DFT results

* SnO<sub>2</sub> etching in water (cluster Sn(OH)<sub>3</sub>-OSn(OH)<sub>3</sub>, Sn-O bond broken by 2 HF), 3 further explicit waters, etchant at 1 mol/L, its parts already together, a path on which the metal first binds the new group: r2SCAN-D4/SMD//B3LYP-D4 (remark: this method missed its lab check; includes the metal's uptake of water; the metal may hold too few waters; forms with a further bridge, which can be much lower, were left out) complexation free energy at 25 °C (reactant complex minus separated reactants) -90.4 kJ/mol, ΔG at 25 °C from the separated reactants to the first transition state (Sn–F bond formation with hydrogen transfer) -81.0 kJ/mol, relative free energy ΔG of IM1 at 25 °C (bond still intact, new ligand other than water at the metal centre, separated reactants taken as zero) -146.0 kJ/mol, G<sub>rel</sub> of the second TS (H transfer and Sn–F bond formation, 25 °C, zero at the isolated reactants) -99.9 kJ/mol, G(INT2) − G(separated reactants) at 25 °C (bond intact, new non-aqua ligand on the metal) -171.1 kJ/mol, TS3 free energy vs. free reactants (Sn-O bond rupture, 25 °C) -104.1 kJ/mol
* amorphous gallium-zinc oxide (1:2 Ga:Zn), Zn atom (bonded to 4 O; 3.16 Å from the defect) at interstitial H (charge -1; as a hydroxyl; nearest metals Ga at 2.3 Å, Ga at 2.5 Å, Ga at 2.6 Å, Zn at 3.1 Å and Zn at 3.1 Å): HSE06 on r2SCAN geometries (remark: such values missed their lab check; a learned potential made the glass; metals trap two of the electrons, and in HSE06 such forms are almost never as stable as charge +1) ⁶⁷Zn C_Q 19.8 MHz
* Si<sub>3</sub>N<sub>4</sub> on (1-100) GaN, Si atom (bonded to 4 N at 1.69 to 1.76 Å; 4.6 Å into the amorphous Si3N4 from the interface) in a stack: HSE (remark: one small model of the interface) IAO partial charge on Si in the ground state 1.49 e
* hydrogenated amorphous carbon (a-C:H) with 36% H (modelled as C96H54), one Xe atom, at one cell's lowest site, centred 2.36 Å from the nearest atom of the undisturbed glass, closest contact Xe to H 2.67 Å: PBE0-D3(BJ) on r2SCAN+rVV10 geometries (remark: not checked against measurements; the glass is a bond-switching model) incorporation energy relative to the isolated gas species (negative if bound) 0.43 eV
* gaseous GeClI, name: chloroiodogermylene: r2SCAN-D4//ωB97X-D3(BJ) (remark: not checked against measurements) ionization energy (adiabatic) 9.30 eV, adiabatic electron affinity EA_ad 1.75 eV
* Pt on graphene (one adsorbed atom): r2SCAN+rVV10 d(ad–C), shortest, most stable site 2.07 Å, elevation above the unadsorbed surface's outermost atom at the energetically lowest site 2.22 Å, net atomic charge from Bader analysis at the most stable site 0.02 e, absolute value of the Hirshfeld-projected spin moment on the adatom, most stable site 0.00 μB
* initially bare W(110), then modified (added Cl: 4.7 per nm²), recoil ejection of WCl from the surface, kick along the outward normal to the group WCl as a whole with ligands that it shared with its neighbours, which has 10 W-W, 1 W-Cl and 2 Cl-W bonds to the surface and whose W lies 1.83 Å below the highest atom, 0.85 nm² cell at 0 K, one trajectory after a recoil of 13.84 eV: r2SCAN molecular dynamics local moment μ(WCl) (within atomic spheres, t = 158.89 fs) 3.68 μB, local moment μ(WCl) (within atomic spheres, t = 201.78 fs) 3.85 μB, local moment μ(WCl) (within atomic spheres, t = 255.19 fs) 3.91 μB
* interstitial H near the interface of Al2O3 on As-terminated In0.5Ga0.5As(001), 0.3 Å into the amorphous Al2O3 from interface 2, the lower As-terminated (001) face of In0.5Ga0.5As against Al2O3, bonded to 1 O at charge +1, bonded to 2 Al at charge -1: HISS (remark: one site in one model; one charge is only metastable; includes a wider rearrangement of the stack; the H stays a proton, with its electrons on the stack's own atoms; the same calculation in HSE06 missed its lab check) Fermi level position above the In<sub>0.5</sub>Ga<sub>0.5</sub>As VBM where the stable charge state changes between +1 and 0 1.03 eV
* P substituting for Al at the Σ3 (112)[1-10] symmetric tilt grain boundary in L12 Al3Sc, one solute atom per 1.64 nm²: GGA-PBEsol (remark: not checked against measurements; the cut leaves faces that lie above the crystal's plain ones) Rice-Wang strengthening energy per solute atom (positive = strengthening, negative = embrittling), solute left at its as-cleaved site -0.42 eV
* otherwise clean Si(001)-2×1 with an in-plane strain of −3.0%, reaction SiH2* → SiH* + H* (decomposition of an adsorbed fragment; the group's H moves to a surface Si atom that is two bonds from its site) bridging the two atoms of one dimer (Si and Si), 2.22 nm² cell: RPBE//r2SCAN+rVV10 (remark: not checked against measurements) reaction energy to the product at the most stable site found 0.10 eV
* InGaZnO<sub>4</sub> in the amorphous state, Zn atom (bonded to 4 O; 3.75 Å from the defect) at an O vacancy holding one H (charge +1; as H on metal; the missing O was bonded to 2 Ga and 1 Zn; nearest metals Ga at 1.8 Å, Zn at 2.0 Å, Ga at 2.8 Å, In at 2.9 Å and In at 3.4 Å): HSE06 on r2SCAN geometries (remark: such values missed their lab check; a learned potential made the glass; includes a lasting rearrangement of the glass) ⁶⁷Zn C_Q 17.9 MHz
* amorphous In-Ga-Zn oxide (In:Ga:Zn = 1:3:6), O atom (bonded to 2 Ga and 1 Zn; 3.49 Å from the defect) at an O vacancy holding two H (charge +2; as one H on metal and a hydroxyl; the missing O was bonded to 1 In, 1 Ga and 1 Zn; nearest metals Ga at 2.1 Å, Zn at 2.5 Å, In at 2.7 Å, Zn at 3.3 Å and Ga at 3.5 Å): r²SCAN (remark: such values missed their lab check; a learned potential made the glass) ¹⁷O quadrupole coupling constant (C_Q) 5.42 MHz, quadrupole asymmetry parameter η 0.70
* gas-phase reaction ZrCl3(OSiH3) → ZrCl2(OSiH3) + Cl: a collision-limit estimate on PBE0-D3(BJ) (remark: not checked against measurements) log10 k<sub>∞</sub> (s⁻¹), upper bound, 200 °C -35.1, log10 k<sub>∞</sub> (s⁻¹), upper bound, 300 °C -25.8, log10 k<sub>∞</sub> (s⁻¹), upper bound, 400 °C -19.3
* Si–Si oxidation by HO<sub>2</sub>⁻(aq) in silicon modeled as the SiH(SiH<sub>3</sub>)F-SiH<sub>3</sub> cluster, 3 further explicit waters, etchant at 1 mol/L, multistep oxidation: ωB97M-V/SMD//B3LYP-D4 (remark: this method missed its lab check; the change with temperature is unreliable; rough, as its top isn't a saddle) effective activation Gibbs energy at 80 °C (maximum rise above the lowest preceding minimum, reactants and off-path minima included) 35.6 kJ/mol, log10 of the Eyring rate constant per bond (s⁻¹) at 80 °C and 1 M etchant 7.6
* HF-induced Ge-Ge bond breaking in Ge(GeH<sub>3</sub>)<sub>3</sub>-GeH<sub>3</sub> (a germanium cluster model) in water, 3 further explicit waters, etchant at 1 mol/L, direct path with no adduct: ωB97M-V/SMD//B3LYP-D4 (remark: this method missed its lab check; ωB97M-V's barriers for Ge and SiGe are far above those from measured etch rates) free energy of activation ΔG<sub>act</sub> (25 °C, max. rise from reactants or any prior minimum) 175.0 kJ/mol, log10 of the Eyring rate constant per bond (s⁻¹) at 25 °C and 1 M etchant -17.9, log10 k<sub>Eyring</sub> (second order, per bond, k in L mol⁻¹ s⁻¹, dilute limit, 25 °C) -17.9
* the gas-phase ion-pair formation e⁻ + MoH(CO)2 → MoH(CO)⁻ + CO⁺ + e⁻: r2SCAN-D4//ωB97X-D3(BJ) (remark: not checked against measurements; a ground state's spin is unsure) thermodynamic threshold (T = 0 K) 14.79 eV
* Sn_2 on α-cristobalite SiO<sub>2</sub>(101) with 4.9 F/nm², lowest form found, unreacted with the surface: GGA-PBEsol (remark: the same calculation in r2SCAN+rVV10 missed its lab check) E<sub>b</sub>/n relative to isolated adatoms (positive = attractive) 1.30 eV, reaction energy for cluster(N) → cluster(N−1) + isolated adatom, all adsorbed 2.61 eV
* amorphous indium-zinc oxide (1:1 In:Zn), O atom (neighbours In at 2.10 Å (which has 5 O), Zn at 2.11 Å (4 O), In at 2.17 Å (6 O), In at 2.25 Å (5 O); 2.44 Å from the defect) at an O vacancy holding two H (charge +1; as two H on metals; the missing O was bonded to 2 In and 1 Zn; nearest metals Zn at 1.8 Å, In at 2.1 Å, In at 2.2 Å, In at 3.2 Å and In at 3.4 Å): r²SCAN (remark: a learned potential made the glass; the structure isn't a minimum in HSE06; this form is never the stable one in HSE06) s-channel spin population in the atom's projector augmented-wave sphere 0.002 electrons, p component of the local spin magnetization in the PAW sphere 0.065 electrons
* CH3CH adsorbed on Al-terminated θ-CuAl2(001): rev-vdW-DF2 adsorbate net charge from Bader charge analysis -1.39 e, ΔΦ<sub>ads</sub> at an area of 1.46 nm² per adsorbate -0.06 eV, highest unscaled harmonic adsorbate frequency ω<sub>max</sub> 2959 cm-1
* the gas-phase dissociative ionization e⁻ + InHI → InH⁺ + I + 2 e⁻: B2GP-PLYP-D3(BJ)//ωB97X-D3(BJ) (remark: not checked against measurements) thermodynamic threshold (T = 0 K) 9.60 eV
* rutile TiO<sub>2</sub>, Ag-for-Ti substitution, net spin 1 μB at charge 0 and 0 μB at charge -1, in a metastable form at charge 0: r²SCAN (remark: the spin is unsure; the carrier changes its orbital on the way; depends on the cell's size; from an extrapolated curve; such barriers missed their lab check, and real ones can be far lower) classical electron-capture energy barrier from the crossing of the configuration-coordinate curves, initial charge 0 0.54 eV
* PH<sub>3</sub> on amorphous Al<sub>2</sub>O<sub>3</sub> (7.2 F per nm²), coverage 0.90 per nm², intact: HSE06-D3//r2SCAN+rVV10 (remark: not checked against measurements; one small patch, and a learned potential made the glass; the surface is metastable, as it has a lower form) adsorption energy, negative when adsorption is favourable -0.94 eV
* a Si dangling bond (backed by three O) near the interface of nitrided SiO2 on Si(110), 6.1 Å into the amorphous SiO2 from interface 1, total charge 0, reaction: Si• + H2 → Si-H + H: HSE06 + transition-state theory with a kT/h prefactor (remark: one path at one site in one model; this method missed its lab check) base-10 logarithm of the zero-point-corrected forward rate in s⁻¹ at 125 °C 8.6, base-10 logarithm of the zero-point-corrected forward rate in s⁻¹ at 400 °C 10.6
* gaseous Rh(SiH3)(CO), name: carbonyl(silyl)rhodium: ωB97M-V without VV10//ωB97X-D3(BJ) μ<sub>tot</sub> 3.27 D
* the reaction Mo(N(CH3)2)(NH)* → Mo(HN(CH3)2)N* on Mo/N-terminated β-Mo2N(001): optB88-vdW//rev-vdW-DF2 (remark: the same calculation in rev-vdW-DF2 missed its lab check) barrier height from the adsorbed reactant to the transition state 2.27 eV
* CoSi<sub>2</sub> (No. 225): PBEsol on r2SCAN geometries formation energy from the elements -0.6 eV/atom [expt.: formation enthalpy = -24.6 kcal/mol (298 K)]
* tetragonal BaTiO<sub>3</sub> (No. 99), Sb-for-Ti substitution: r2SCAN with HSE06 band edges (remark: the perfect host is probably unstable at 0 K; this method missed its lab check) highest stable charge state 1 e, lowest stable charge state 0.00 e
* gas-phase abstraction reaction of Al(CH<sub>3</sub>)<sub>3</sub> with OH to give Al(CH<sub>2</sub>)(CH<sub>3</sub>)<sub>2</sub> and H<sub>2</sub>O: PBE0-D3(BJ)//ωB97X-D3(BJ) (remark: the same calculation in ωB97M-V missed its lab check on activation energies; the saddle lies below the separated products) 298 K activation enthalpy for the doublet channel measured from the separated-reactant asymptote -113.2 kJ/mol
* MgNiGe (No. 62), (010) top surface, current along [100], single crystal with fully diffuse surfaces: r2SCAN + a Boltzmann size-effect model (remark: not checked against measurements; its bulk resistivity comes from a calculation that missed its lab check) resistivity of a 5 nm wide square wire at 295 K 80.1 uOhm cm, resistivity of a 10 nm wide square wire at 295 K 55.4 uOhm cm, resistivity of a 20 nm wide square wire at 295 K 42.8 uOhm cm
* t-phase Hf<sub>0.5</sub>Zr<sub>0.5</sub>O<sub>2</sub> (space group P42/nmc) with 12.5 cation% Sn, stress-free, one quasi-random Hf14Zr14Sn4O64 cell: r²SCAN (remark: not checked against measurements) theoretical bandgap energy (counting any defect levels) 4.5 eV
* amorphous In-Ga-Zn oxide (In:Ga:Zn = 1:2:1), Ga atom (bonded to 4 O; 3.39 Å from the defect) at interstitial H (charge -1; as H on metal; nearest metals Ga at 1.7 Å, Zn at 1.7 Å, Ga at 2.5 Å, Zn at 2.7 Å and Ga at 3.0 Å): r²SCAN (remark: such values missed their lab check; a learned potential made the glass; usually not the lowest form at this charge; includes a lasting rearrangement of the glass) ⁷¹Ga quadrupole coupling constant (C_Q) -12.0 MHz, quadrupole asymmetry parameter η 0.44
* VF<sub>4</sub> (No. 14): RPBE//rev-vdW-DF2 (remark: has imaginary modes; open d shells are described poorly without a U; only collinear orders in a small cell were searched) net moment m per formula unit 0.00 μB, maximum on-site magnetic moment 0.90 μB